DFT results

the CsCl-type RuAl(110) / 12.7 C atoms per nm² / CsCl-type RuAl(110) junction (listed from the bottom up, close-packed rows parallel) was studied in PBEsol + Landauer transport (remark: the same calculation in r2SCAN missed its lab check on sharp joins of pure metals; an idealized interface; a lower structure may exist), where its RA product equals 2.61 fΩ m², its average reflection probability R equals 78.1 % and its Landauer conductance per unit area equals 0.2989 ×10¹⁵ S/m².
Within LAK + Landauer transport, the fcc Ir(111) junction with an H areal density of 6.9 × 10¹⁸ m⁻² between the two Ir leads (stack order bottom → top, close-packed atomic rows parallel, both electrodes aligned) (remark: the same calculation in r2SCAN missed its lab check on sharp joins of pure metals; an idealized interface) is found to have a RA product of 0.137 fΩ m², an average reflection probability R of 20.2 % and a Landauer conductance per unit area of 1.480 ×10¹⁵ S/m².
Within PBEsol + Landauer transport, the asymmetric 40.5° grain boundary (5 -14 3)/(-5 -13 6) (Σ23) in fcc Cu (remark: the same calculation in r2SCAN missed its lab check) is found to have a RA product of 0.196 fΩ m², an electron reflection coefficient R (mean), (5 -14 3) side incidence of 18.4 %, an electron reflection coefficient R (mean), (-5 -13 6) side incidence of 18.1 % and a Landauer conductance per unit area of 0.9296 ×10¹⁵ S/m².
Within r²SCAN + Landauer transport, the Σ7 (312) twin boundary in B20 CoSi (remark: this method missed its lab check on pure metals' clean boundaries; sensitive to the cell, as the crystal has few channels; may not be converged) is found to have a RA product of 59.2 fΩ m², an average reflection probability R of 79.7 % and a Landauer conductance per unit area of 0.01346 ×10¹⁵ S/m².
the Σ87 (11 -7 2)[11-2] symmetric tilt grain boundary in bcc Ta was studied in PBEsol + Landauer transport (remark: the same calculation in r2SCAN missed its lab check; may depend on the cell's size), where its RA product equals 0.716 fΩ m², its average reflection probability R equals 55.9 % and its Landauer conductance per unit area equals 0.7811 ×10¹⁵ S/m².
Within r²SCAN + Landauer transport, the Cu(111) (A1)/HfSi(010) (FeB prototype) heterojunction (layers listed bottom to top, 12:2 commensurate supercell, up to 2.3% strain, close-packed directions misaligned by 1° between successive crystals) (remark: this method missed its lab check on sharp joins of pure metals; an idealized interface) is found to have a RA product of 4.42 fΩ m², a mean reflection coefficient for electrons arriving from the bottom Cu layer of 86.6 %, an average reflection probability of electrons arriving from the overlying HfSi of 45.0 % and a Landauer conductance per unit area of 0.1488 ×10¹⁵ S/m².
a twin boundary on the (10-14) plane of WC-type MoP was studied in LAK + Landauer transport (remark: the same calculation in r2SCAN missed its lab check on pure metals' clean boundaries; a lower structure may exist), where its RA product equals 1.92 fΩ m², its average reflection probability R equals 58.0 % and its Landauer conductance per unit area equals 0.3017 ×10¹⁵ S/m².
the CsCl-type RuAl(110) / C11b MoSi2(110) junction (layers listed bottom to top, 11:8 commensurate supercell, up to 2.1% strain, close-packed directions misaligned by 13° between successive crystals) was studied in r²SCAN + Landauer transport (remark: this method missed its lab check on sharp joins of pure metals; an idealized interface; sensitive to the cell, as the crystal has few channels; it has moments that may be an artifact), where its RA product equals 11.0 fΩ m², its mean electron reflectivity (incidence from the lower RuAl) equals 95.4 %, its average reflection probability of electrons arriving from the overlying MoSi2 equals 42.8 % and its Landauer conductance per unit area equals 0.06264 ×10¹⁵ S/m².
the fcc Ag Σ3 [1-10] ATGB with (771)/(113) planes was studied in PBEsol + Landauer transport (remark: the same calculation in r2SCAN missed its lab check), where its RA product equals 0.0956 fΩ m², its electron reflection coefficient R (mean), (771) side incidence equals 9.51 %, its electron reflection coefficient R (mean), (113) side incidence equals 6.09 % and its Landauer conductance per unit area equals 0.8164 ×10¹⁵ S/m².
the Σ17 (530)[001] symmetric tilt grain boundary in bcc W was studied in r²SCAN + Landauer transport (remark: this method missed its lab check; may not be converged), where its RA product equals 1.54 fΩ m², its average reflection probability R equals 56.5 % and its Landauer conductance per unit area equals 0.3659 ×10¹⁵ S/m².
the bcc W(110) / Os2Al3-type Ru2Al3(110) junction (listed from the bottom up, matched at 13:3 surface cells, strained by up to 2%, each crystal's close-packed rows turned from the last one's by 1°) was studied in LAK + Landauer transport (remark: the same calculation in r2SCAN missed its lab check on sharp joins of pure metals; an idealized interface), where its RA product equals 3.00 fΩ m², its mean reflection coefficient for electrons arriving from the bottom W layer equals 69.1 %, its average reflection probability of electrons arriving from the overlying Ru2Al3 equals 58.8 % and its Landauer conductance per unit area equals 0.2131 ×10¹⁵ S/m².
the bcc Mo(110) / 12.5 Cl atoms per nm² / bcc Mo(110) junction (listed from the bottom up, close-packed rows parallel) was studied in r²SCAN + Landauer transport (remark: this method missed its lab check on sharp joins of pure metals; an idealized interface; tunneling, so only an order of magnitude), where its RA product equals 196 fΩ m², its average reflection probability R equals 99.6 % and its Landauer conductance per unit area equals 0.005070 ×10¹⁵ S/m².
Within r²SCAN + Landauer transport, the (21-32) twin boundary in hcp Ru (remark: this method missed its lab check) is found to have a RA product of 0.749 fΩ m², an average reflection probability R of 54.5 % and a Landauer conductance per unit area of 0.7274 ×10¹⁵ S/m².
the C40 NbSi2(0001) / 4 atomic planes of hcp Ru(0001) / C40 NbSi2(0001) junction (listed from the bottom up, matched at 1:3:1 surface cells, strained by up to 1.6%, close-packed rows parallel) was studied in r²SCAN + Landauer transport (remark: this method missed its lab check on sharp joins of pure metals; an idealized interface), where its RA product equals 5.75 fΩ m², its average reflection probability R equals 66.5 % and its Landauer conductance per unit area equals 0.1156 ×10¹⁵ S/m².
the bcc Mo(110)/O (28.4 at./nm²)/fcc Cu(111) stack (layers listed bottom to top, 11:14 commensurate supercell, up to 1.7% strain, close-packed directions misaligned by 4° between successive crystals) was studied in PBEsol + Landauer transport (remark: the same calculation in r2SCAN missed its lab check on sharp joins of pure metals; an idealized interface; its magnetic state is unsure), where its RA product equals 4.63 fΩ m², its mean reflection coefficient for electrons arriving from the bottom Mo layer equals 84.8 %, its ⟨R⟩ for electrons impinging from the top Cu lead equals 83.7 % and its Landauer conductance per unit area equals 0.1819 ×10¹⁵ S/m².
Within PBEsol + Landauer transport, the asymmetric 48.9° grain boundary (1 -4 0)/(-10 -2 7) (Σ51) in CsCl-type NiAl (remark: the same calculation in r2SCAN missed its lab check on pure metals' clean boundaries; a form of nearly equal energy has another resistance) is found to have a RA product of 0.770 fΩ m², an electron reflection coefficient R (mean), (1 -4 0) side incidence of 42.6 %, an electron reflection coefficient R (mean), (-10 -2 7) side incidence of 45.2 % and a Landauer conductance per unit area of 0.5706 ×10¹⁵ S/m².
Within LAK + Landauer transport, TiSi2 (C54) (311) twin boundary (a-axis shortest, c-axis longest) (remark: the same calculation in r2SCAN missed its lab check on pure metals' clean boundaries) is found to have a RA product of 1.77 fΩ m², an average reflection probability R of 54.1 % and a Landauer conductance per unit area of 0.3059 ×10¹⁵ S/m².
Within LAK + Landauer transport, the asymmetric 44° (0 1 -3)/(0 2 -1) bicrystal boundary in NiSi (MnP prototype) (remark: the same calculation in r2SCAN missed its lab check on pure metals' clean boundaries; may not be converged) is found to have a RA product of 2.07 fΩ m², an electron reflection coefficient R (mean), (0 1 -3) side incidence of 50.7 %, an electron reflection coefficient R (mean), (0 2 -1) side incidence of 55.4 % and a Landauer conductance per unit area of 0.2555 ×10¹⁵ S/m².
the CsCl-type NiAl(110) / one sheet of 2H-TaS2 / CsCl-type NiAl(110) junction (stack given bottom to top, 4:5:4 coincidence cells, strain up to 1.4%, sequential in-plane rotations 25° then 25° of the close-packed rows relative to the layer below, sheet referenced to its zigzag rows) was studied in r²SCAN + Landauer transport (remark: this method missed its lab check on sharp joins of pure metals; an idealized interface), where its RA product equals 10.8 fΩ m², its average reflection probability R equals 91.7 % and its Landauer conductance per unit area equals 0.08473 ×10¹⁵ S/m².
Within LAK + Landauer transport, MoSi2 (C11b) (311) twin boundary (remark: the same calculation in r2SCAN missed its lab check on pure metals' clean boundaries; sensitive to the cell, as the crystal has few channels) is found to have a RA product of 15.0 fΩ m², an average reflection probability R of 61.2 % and a Landauer conductance per unit area of 0.04074 ×10¹⁵ S/m².
the fcc Al(111) / 4 atomic planes of bcc Ta(110) / fcc Al(111) junction (listed from the bottom up, matched at 6:5:6 surface cells, strained by up to 3.1%, each crystal's close-packed rows turned from the last one's by 19° then 19°, the two leads twinned) was studied in r²SCAN + Landauer transport (remark: this method missed its lab check on sharp joins of pure metals; an idealized interface), where its RA product equals 1.80 fΩ m², its average reflection probability R equals 71.9 % and its Landauer conductance per unit area equals 0.3999 ×10¹⁵ S/m².
Within PBEsol + Landauer transport, the Σ3 (110) twist grain boundary in CsCl-type IrAl (remark: the same calculation in r2SCAN missed its lab check on pure metals' clean boundaries) is found to have a RA product of 8.97 fΩ m², an average reflection probability R of 74.4 % and a Landauer conductance per unit area of 0.08292 ×10¹⁵ S/m².
Within PBEsol + Landauer transport, the CsCl-type RuAl(110) / 11 atomic planes of N-terminated rock-salt TiN(111) / CsCl-type RuAl(110) junction (listed from the bottom up, matched at 6:10:6 surface cells, strained by up to 1.6%, each crystal's close-packed rows turned from the last one's by 19° then 19°) (remark: the same calculation in r2SCAN missed its lab check on sharp joins of pure metals; an idealized interface) is found to have a RA product of 2.31 fΩ m², an average reflection probability R of 76.0 % and a Landauer conductance per unit area of 0.3282 ×10¹⁵ S/m².
bcc-Mo(110)/rs-TaN(111)/bcc-Mo(110) with an Ta-terminated, 15-atomic-layer TaN film (layers named in order from the bottom, domain matching 6:5:6 in surface cells, strain within 0.9%, close-packed rows offset in azimuth by 19° then 19° relative to the preceding layer) was studied in r²SCAN + Landauer transport (remark: this method missed its lab check on sharp joins of pure metals; an idealized interface; a layer is distorted or partly rebuilt), where its RA product equals 2.98 fΩ m², its average reflection probability R equals 77.8 % and its Landauer conductance per unit area equals 0.2607 ×10¹⁵ S/m².
the hcp Ru(0001) / about 10 Å of melt-quenched Ta / hcp Ru(0001) junction (3 small samples computed, value for the lowest in energy, bottom layer written first and top layer last, close-packed atomic rows parallel) was studied in PBEsol + Landauer transport (remark: the same calculation in r2SCAN missed its lab check on sharp joins of pure metals; a learned potential made the glass), where its RA product equals 2.06 fΩ m², its average reflection probability R equals 77.6 % and its Landauer conductance per unit area equals 0.3774 ×10¹⁵ S/m².
the [1-210](20-21) symmetric tilt GB (tilt axis, then GB plane) in hcp Zr was studied in LAK + Landauer transport (remark: the same calculation in r2SCAN missed its lab check), where its RA product equals 1.70 fΩ m², its average reflection probability R equals 44.6 % and its Landauer conductance per unit area equals 0.2629 ×10¹⁵ S/m².
Within r²SCAN + Landauer transport, the bcc W(110) / 3 O atoms per nm² / fcc Cu(111) junction (listed from the bottom up, matched at 14:18 surface cells, strained by up to 1.3%, each crystal's close-packed rows turned from the last one's by 6°) (remark: this method missed its lab check on sharp joins of pure metals; an idealized interface) is found to have a RA product of 1.73 fΩ m², a mean reflection coefficient for electrons arriving from the bottom W layer of 55.7 %, a ⟨R⟩ for electrons impinging from the top Cu lead of 68.0 % and a Landauer conductance per unit area of 0.3569 ×10¹⁵ S/m².
Within LAK + Landauer transport, the Σ17 (530)[001] symmetric tilt grain boundary in rock-salt TiN (remark: the same calculation in r2SCAN missed its lab check on pure metals' clean boundaries) is found to have a RA product of 0.891 fΩ m², an average reflection probability R of 52.5 % and a Landauer conductance per unit area of 0.5893 ×10¹⁵ S/m².
the (103) symmetric tilt boundary with tilt axis [010] in C11b WSi2 was studied in PBEsol + Landauer transport (remark: the same calculation in r2SCAN missed its lab check on pure metals' clean boundaries; sensitive to the cell, as the crystal has few channels), where its RA product equals 6.16 fΩ m², its average reflection probability R equals 51.2 % and its Landauer conductance per unit area equals 0.08312 ×10¹⁵ S/m².
the Li-rich antiphase boundary on (1 0 1) with displacement vector 1/2[1 -1 0] in L12 Al3Li was studied in PBEsol + Landauer transport (remark: the same calculation in r2SCAN missed its lab check on pure metals' clean boundaries), where its RA product equals 0.413 fΩ m², its average reflection probability R equals 28.1 % and its Landauer conductance per unit area equals 0.6813 ×10¹⁵ S/m².
the interface between fcc Cu(111) and hcp Ru(0001) (layers listed bottom to top, 16:13 commensurate supercell, up to 1.9% strain, close-packed directions misaligned by 14° between successive crystals) was studied in LAK + Landauer transport (remark: the same calculation in r2SCAN missed its lab check; an idealized interface), where its RA product equals 1.11 fΩ m², its mean reflection coefficient for electrons arriving from the bottom Cu layer equals 51.7 %, its ⟨R⟩ for electrons impinging from the top Ru lead equals 67.8 % and its Landauer conductance per unit area equals 0.5385 ×10¹⁵ S/m².
Within r²SCAN + Landauer transport, the bcc Mo(110) / 1 atomic plane of hcp Ti(0001) / bcc Mo(110) junction (listed from the bottom up, matched at 15:14:15 surface cells, strained by up to 0.9%, close-packed rows parallel) (remark: this method missed its lab check on sharp joins of pure metals; an idealized interface; a layer is distorted or partly rebuilt) is found to have a RA product of 0.733 fΩ m², an average reflection probability R of 45.7 % and a Landauer conductance per unit area of 0.6243 ×10¹⁵ S/m².